First-principles data

When SrSi6N8 in Imm2, #44 is calculated with DFT (r2SCAN), the strongest infrared line wavenumber is 867 cm⁻¹, the intensity of the strongest infrared line is 4807 km/mol, the sum of IR intensities is 18128 km/mol and the highest LO frequency of the IR-active modes is 1177 cm⁻¹.
When n-type conduction in SrLa2S2F4 in I4/mmm, #139 is calculated with r²SCAN with spin–orbit coupling, the S at carrier concentration 1e+18 cm⁻³ and T = 600 K is -549 μV/K, the S at carrier concentration 1e+19 cm⁻³ and T = 600 K is -351 μV/K and the S at carrier concentration 1e+20 cm⁻³ and T = 600 K is -162 μV/K.
We ran HSE06 with spin–orbit coupling on holes in NaBS2 in R-3c, #167 and found that its S at carrier concentration 1e+18 cm⁻³ and T = 600 K is 633 μV/K, its S at carrier concentration 1e+19 cm⁻³ and T = 600 K is 436 μV/K, its S at carrier concentration 1e+20 cm⁻³ and T = 600 K is 247 μV/K and its S at carrier concentration 1e+21 cm⁻³ and T = 600 K is 93 μV/K.
When n-type conduction in YBS3 in P21/c, #14 is calculated with r²SCAN with spin–orbit coupling, the peak relaxation-time-normalized power factor at 300 K is 12 ×10¹⁰ W/(m K² s), the peak relaxation-time-normalized power factor at 600 K is 24 ×10¹⁰ W/(m K² s) and the peak relaxation-time-normalized power factor at 900 K is 27 ×10¹⁰ W/(m K² s).